First-principles data

Compound; Space group; Theory; ħω_p [eV]; Root-mean-square Fermi velocity [×10⁵ m/s]; Product of resistivity and mean free path [×10⁻¹⁶ Ω m²]; Minimum plasma frequency [eV]; max. plasma freq. [eV]; Best-axis ρλ [×10⁻¹⁶ Ω m²]
FeLaGe2; Cmmm; r2SCAN; 2.58; 3.09; 25.1; 1.77; 3.31; 17.6
Zr6Ga3C2N; C2/m; r2SCAN; 3.36; 5.66; 25.6; 1.62; 3.97; 18.6